{"compound": "full-Heusler Co2MnSn", "method": "DFT-r2SCAN", "rms displacement along one axis at 298 K (Co) [Å]": 0.066, "rms displacement along one axis at 298 K (Mn) [Å]": 0.065, "rms displacement along one axis at 298 K (Sn) [Å]": 0.062}
{"compound": "HfZrS6", "space_group": "No. 6", "method": "DFT-r2SCAN", "remark": "signs depend on the cell's orientation", "second-harmonic coefficient (d33) [pm/V]": -8.54, "second-harmonic coefficient (d13) [pm/V]": 0.67, "second-harmonic coefficient (d31) [pm/V]": 0.60, "second-harmonic coefficient (d32) [pm/V]": 0.57, "second-harmonic coefficient (d11) [pm/V]": -0.34, "second-harmonic coefficient (d12) [pm/V]": 0.10}